| crystal | system | method | remark | result |
|---|---|---|---|---|
| β-Si3N4(10-10) with 4.5 NH2 and 4.5 NH per nm² | etch step (*N)3Si(NH2) + HF(g) + HF(g) → (*N)2SiF(NH2) + *NH + HF(g) (HF breaking the Si-N back bond, with a second HF as the proton's relay), 1.32 nm² cell | RPBE//r2SCAN+rVV10 | r2SCAN+rVV10 missed its lab check on barriers; a higher saddle may lie on the way; a lower adsorbed state, with the proton already passed, may exist; a lower path may exist; a proton is already shared or passed in the adsorbed state; the saddle covers only a later part of the step | activation barrier (from the adsorbed state) 1.98 eV |
| bare Mo(110) | reaction MoCl5 → MoCl4* + Cl* at a full inhibitor layer of acetone (bound by acetone → C3H5O* + ½ H2; 4.6 per nm²), 1.54 nm² cell | r2SCAN+rVV10 | not checked against measurements; from a constrained structure, not a true saddle; the adsorbed precursor is ionized, so this holds only at about one per cell; the inhibitors move aside, over an unknown barrier | activation barrier (from the adsorbed state) 0.38 eV |
| otherwise hydrogen-covered AlN(0001) surface | reaction GaCH3(g) + NH2* → NH(GaH(CH3))* (insertion in a surface bond) at a surface Al atom, H on three top atoms in four, a neighbouring Al bears H, 1.00 nm² cell | rev-vdW-DF2//r2SCAN+rVV10 | not checked against measurements; a higher saddle may lie on the way; an electron probably moves on adsorption; the surface has already gained unpaired spins; the surface rearranged as it relaxed | activation barrier (from the adsorbed state) 0.85 eV |
| OH-covered Cu2O(100) (5.6 bridging OH per nm²), a model for native Cu oxide | reaction O-H* + RuCp2 → O-Ru(C5H5)* + CpH (RuCp2 = bis(cyclopentadienyl)ruthenium), 1.43 nm² cell | r2SCAN+rVV10 | this method missed its lab check on barriers | activation barrier (from the adsorbed state) 2.15 eV; transition-state energy (relative to the separated reactants) 1.25 eV |
| clean Ir(111) | reaction SiH4 → SiH3* + H* (dissociative adsorption), 1.02 nm² cell | r2SCAN+rVV10 | this method missed its lab check on barriers; no saddle was found | activation barrier (from the start of the path) 0.00 eV |
| clean Si(001)-(2×1) with a top layer of Ge | reaction SiH2Cl2(g) → SiHCl2* + H* (dissociative adsorption) at the two atoms of one dimer (bare Ge and bare Ge), 2.36 nm² cell | rev-vdW-DF2//r2SCAN+rVV10 | r2SCAN+rVV10 missed its lab check on barriers | activation barrier (from the adsorbed state) 0.64 eV; transition-state energy (relative to the separated reactants) 0.20 eV; reverse barrier 1.70 eV; overall barrier (largest rise from any state to a later one) 0.64 eV |
| InN (0001) growth surface, 2×2, with N adatoms and H surface coverage | reaction H* + H* → H2(g) (recombinative desorption) at an adatom and the nearest rest atom (N-H and In-H), 1.30 nm² cell | HSE06-D3(BJ)//r2SCAN+rVV10 | r2SCAN+rVV10 missed its lab check on barriers | activation barrier 2.96 eV; reverse barrier (from the adsorbed products) 0.25 eV |
| low-cristobalite SiO2(101) with 4.9 single silanol groups per square nanometre | reaction O-HfCl3* + H2 → O-HfHCl2* + HCl (co-reactant's ligand exchange; following O-H* + HfCl4 → O-HfCl3* + HCl; the grafted Hf is bonded to one O and one OH of the surface), 1.63 nm² cell | ωB97M-V//r2SCAN+rVV10 | r2SCAN+rVV10 missed its lab check on barriers | activation barrier (from the adsorbed state) 1.86 eV; transition-state energy (relative to the separated reactants) 1.77 eV; reverse barrier (from the adsorbed products) 0.15 eV; overall barrier (largest rise from any state to a later one, desorption included) 1.95 eV |
| amorphous HfO2 with 6.7 OH/nm² | reaction HfCpCl3 → Hf(C5H5)Cl2* + Cl* (HfCpCl3 = trichloro(cyclopentadienyl)hafnium), 1.19 nm² cell | ωB97M-V//r2SCAN+rVV10 | r2SCAN+rVV10 missed its lab check on barriers; one patch of a glass that a learned potential made | activation barrier (from the adsorbed state) 0.72 eV; transition-state energy (relative to the separated reactants) -1.85 eV |
| hydroxylated monoclinic ZrO2(-111), with 4.5 bridging OH per nm² | reaction OH* + CF3COOH → O2CCF3* + H2O (surface group's replacement), 1.33 nm² cell | rev-vdW-DF2//r2SCAN+rVV10 | not checked against measurements; a barrierless path may exist; a higher saddle may lie on the way; a lower path may exist; the product isn't quite the equation's; the saddle covers only a later part of the step | activation barrier (from the start of the path) 0.08 eV; transition-state energy (relative to the separated reactants) -1.47 eV; reverse barrier (from the adsorbed products) 0.25 eV; overall barrier (largest rise from any state to a later one, desorption included) 0.87 eV |
| clean Ge(001)-(2×1) | reaction GeH4(g) → GeH3* + H* (dissociative adsorption) at the two atoms of one dimer (bare Ge and bare Ge), 2.56 nm² cell | HSE06-D3(BJ)//r2SCAN+rVV10 | r2SCAN+rVV10 missed its lab check on barriers | activation barrier (from the adsorbed state) 0.72 eV; transition-state energy (relative to the separated reactants) 0.22 eV; reverse barrier 1.91 eV; overall barrier (largest rise from any state to a later one) 0.72 eV |
| Nb(110) whose terrace holds 3.3 Br atoms per nm² | etch step *NbBr + *Br → NbBr2(g) (the Nb is an adatom, and takes Br from the terrace), 1.23 nm² cell | rev-vdW-DF2//r2SCAN+rVV10 | not checked against measurements | activation barrier 0.03 eV; reverse barrier (from the adsorbed products) 0.13 eV |
| H/Si(100)-(2×1) at one H per dimer atom | reaction Si-H* + MoOF4 → Si-(MoOF4·H)*, 1.18 nm² cell | optB88-vdW//r2SCAN+rVV10 | r2SCAN+rVV10 missed its lab check on barriers; an electron probably moves on adsorption | activation barrier (from the adsorbed state) 1.09 eV |
| clean GaN(10-10) with one Sc atom substituted at the nearest same-type surface site not bonded to the reaction site | reaction NH3(g) → NH2* + H* (dissociative adsorption; NH2 goes to the Ga atom and H to the N atom) at two bonded surface atoms (bare Ga and bare N), 1.32 nm² cell | rev-vdW-DF2//r2SCAN+rVV10 | r2SCAN+rVV10 missed its lab check on barriers; the adsorbed state is at another site | activation barrier (from the adsorbed state) 0.92 eV |
| GaF3(01-12) at its fivefold site | ligand transfer F* + SiHCl(CH3)2 → Cl* + SiHF(CH3)2, which hands Cl to a top Ga atom (originally bonded to 5 F), 2.01 nm² cell | rev-vdW-DF2//r2SCAN+rVV10 | r2SCAN+rVV10 missed its lab check on barriers | activation barrier (from the adsorbed state) 0.47 eV; transition-state energy (relative to the separated reactants) -0.49 eV; reverse barrier (from the adsorbed products) 0.64 eV |
| Si28B6P4O75 glass (a borophosphosilicate with Si, B and P in the atomic proportions 14:3:2) | reaction Si-O + H2O → Si-OH + H-O of one molecule with one Si-O bond, at the bond with the lowest transition state found | r2SCAN on r2SCAN+rVV10 geometries | barely checked against measurements; the glass is a bond-switching model; probably about 0.2 eV too low, to judge by coupled cluster on molecules; the molecule may have easier ways to react | activation barrier (from the molecule's lowest state beside the bond) 1.30 eV |
| clean silicon (001) 2×1 surface with one carbon atom in the nearest like top-layer site not bonded to the site | reaction BH3(g) → BH2* + H* (dissociative adsorption) at the two atoms of one dimer (bare Si and bare Si), 2.36 nm² cell | RPBE//r2SCAN+rVV10 | r2SCAN+rVV10 missed its lab check on barriers | activation barrier (from the adsorbed state) 0.06 eV; transition-state energy (relative to the separated reactants) -1.61 eV; reverse barrier 0.05 eV |
| clean Co(0001) | reaction HfCp(OMe)3 → Hf(OMe)3* + C5H5* (HfCp(OMe)3 = (cyclopentadienyl)trimethoxohafnium), 0.84 nm² cell | rev-vdW-DF2//r2SCAN+rVV10 | r2SCAN+rVV10 missed its lab check on barriers; crowded by its periodic images; the saddle covers only part of the step; the saddle may be that of another motion | activation barrier (from the adsorbed state) 0.52 eV; transition-state energy (relative to the separated reactants) -1.01 eV |
| amorphous Ta2O5 with 4.7 OH per nm² | reaction C4H10O3P* + H2 → BuPO3H2 + H* at a full inhibitor layer of butylphosphonic acid (bound by BuPO3H2 + OH* → PC4H10O3* + H2O; 4.7 per nm²), 1.27 nm² cell | r2SCAN+rVV10 | this method missed its lab check on layers' densities and losses; one patch of a glass that a learned potential made; the reference surface relaxed to a lower form; the slab has a lower form | activation barrier (from the adsorbed state) 0.90 eV; transition-state energy (relative to the separated reactants) 0.75 eV; reaction energy (from the separated reactants to the adsorbed products) 0.67 eV; reaction energy (from the separated reactants to the separated products) 2.73 eV; desorption energy of the gaseous product 2.06 eV |
| pristine TiN(100) | reaction [C2H5O]* + RuCp2 → C5H5* + [C2H5O]Ru(C5H5) (RuCp2 = bis(cyclopentadienyl)ruthenium) at a full inhibitor layer of ethanol (bound by EtOH → C2H5O* + ½ H2; 6.7 per nm²), less one molecule per cell,, 1.78 nm² cell | optB88-vdW//r2SCAN+rVV10 | not checked against measurements; a lower path may exist; from a constrained structure, not a true saddle; its electronic state is in doubt | activation barrier (from the adsorbed state) 4.74 eV |
| amorphous Si2N2O functionalized with NH2 at 1.7/nm², OH at 3.4/nm² and NH at 3.4/nm² | reaction O-H* + Si3H8 → O-SiH2(SiH3)* + SiH4, 1.18 nm² cell | rev-vdW-DF2//r2SCAN+rVV10 | r2SCAN+rVV10 missed its lab check on barriers; its edge-sharing tetrahedra may be unusually reactive; one patch of a glass that a learned potential made; the slab has a lower form | activation barrier (from the adsorbed state) 1.58 eV; transition-state energy (relative to the separated reactants) 1.05 eV |
| otherwise bare GaP(001)(2×4) mixed-dimer surface | reaction H* + H* → H2(g) (recombinative desorption) at the two atoms of one dimer (Ga-H and P-H), 2.36 nm² cell | rev-vdW-DF2//r2SCAN+rVV10 | r2SCAN+rVV10 missed its lab check on barriers; a higher saddle may lie on the way; the surface rearranged as it relaxed | activation barrier 1.33 eV; reverse barrier (from the adsorbed products) 0.96 eV |
| clean Pt(111) | etch step CH3F(g) → CH3 (on 1 Pt) + F (on 1 Pt) (CH3F breaking its C-F bond), 1.07 nm² cell | rev-vdW-DF2//r2SCAN+rVV10 | not checked against measurements; its electronic state is in doubt | activation barrier (from the adsorbed state) 1.76 eV; transition-state energy (relative to the separated reactants) 1.57 eV; reverse barrier 1.73 eV; overall barrier (largest rise from any state to a later one) 1.76 eV |
| bare W(110) | reaction SiMe2(nOct)(NMe2) → SiMe2(nOct)* + NMe2* (SiMe2(nOct)(NMe2) = (dimethylamino)dimethyl(octyl)silane), 1.48 nm² cell | RPBE//r2SCAN+rVV10 | r2SCAN+rVV10 missed its lab check on barriers; a lower path may exist; crowded by its periodic images | activation barrier (from the adsorbed state) 1.15 eV; transition-state energy (relative to the separated reactants) 2.08 eV |
| clean Ru(0001) | reaction SiMe3(OMe) → SiMe3* + OMe* (SiMe3(OMe) = methoxytrimethylsilane), 1.01 nm² cell | RPBE//r2SCAN+rVV10 | r2SCAN+rVV10 missed its lab check on barriers; from a constrained structure, not a true saddle | activation barrier (from the adsorbed state) 1.19 eV; transition-state energy (relative to the separated reactants) 1.84 eV |
| unterminated amorphous Al2O3 | reaction HfCl4 → HfCl3* + Cl* (dissociative adsorption), 1.11 nm² cell | HSE06-D3(BJ)//r2SCAN+rVV10 | r2SCAN+rVV10 missed its lab check on barriers; one patch of a glass that a learned potential made | activation barrier (from the adsorbed state) 0.11 eV; transition-state energy (relative to the separated reactants) -3.14 eV; reverse barrier 0.30 eV |
| HfF4(100) with a single extra HfF4 formula unit | ligand transfer F* + SiCl4 → Cl* + SiFCl3, which hands Cl to the added Hf atom (originally bonded to 6 F), 1.52 nm² cell | ωB97M-V//r2SCAN+rVV10 | r2SCAN+rVV10 missed its lab check on barriers | activation barrier (from the adsorbed state) 0.72 eV; transition-state energy (relative to the separated reactants) 0.08 eV; reverse barrier (from the adsorbed products) 0.83 eV; overall barrier (largest rise from any state to a later one, desorption included) 0.72 eV |
| Ti(0001) whose terrace holds 0.8 Cl atoms per nm² | etch step *TiCl + *Cl → TiCl2(g) (the Ti is an adatom, and takes Cl from the terrace), 1.19 nm² cell | RPBE//r2SCAN+rVV10 | not checked against measurements; its electronic state is in doubt; r2SCAN+rVV10's magnetism here may be an artefact; the saddle may be that of another motion | activation barrier 0.19 eV; reverse barrier (from the adsorbed products) -0.01 eV |
| ZnF2(110) | ligand transfer F* + TiCl4 → Cl* + TiFCl3, which hands Cl to a top Zn atom (originally bonded to 5 F), 1.65 nm² cell | rev-vdW-DF2//r2SCAN+rVV10 | r2SCAN+rVV10 missed its lab check on barriers; a lower path may exist; the saddle may be that of another motion | activation barrier (from an intermediate) 1.21 eV; transition-state energy (relative to the separated reactants) -0.44 eV; reverse barrier (from an intermediate) 0.94 eV; overall barrier (largest rise from any state to a later one, desorption included) 1.24 eV |
| Si30B8O72 model of borosilicate glass with four B for every 15 Si | reaction B-O + NH3 → B-NH2 + H-O of one molecule with one B-O bond, at one 1.36 Å bond picked as typical, with the attacked B bonded to 3 O, and the leaving O to 1 B and 1 Si at an angle of 145° to the bond | r2SCAN+rVV10 | barely checked against measurements; the glass is a bond-switching model; other bonds change too; probably about 0.2 eV too low, to judge by coupled cluster on molecules; includes the molecule's move from another atom, where it may react more easily | activation barrier (from the molecule's lowest state beside the bond) 1.82 eV |
| clean Cu(111) | reaction C2H3O2* + H2 → AcOH + H* at a full inhibitor layer of acetic acid (bound by AcOH → C2H3O2* + ½ H2; 6.7 per nm²), 1.48 nm² cell | rev-vdW-DF2//r2SCAN+rVV10 | r2SCAN+rVV10 missed its lab check on layers' densities and losses; a higher saddle may lie on the way; other bonds change too | activation barrier (from the adsorbed state) 0.75 eV; transition-state energy (relative to the separated reactants) 0.73 eV |
| hydroxylated wz-ZnO(0001) with 5.6 bridging OH per nm² | reaction OH* + aniline → NHPh* + H2O (surface group's replacement), 1.08 nm² cell | HSE06-D3(BJ)//r2SCAN+rVV10 | not checked against measurements; a more strongly bound state lies off this path; the polar slab has an unscreened field; the product isn't quite the equation's | activation barrier (from the adsorbed state) 0.32 eV; overall barrier (largest rise from any state to a later one, desorption included) 1.68 eV |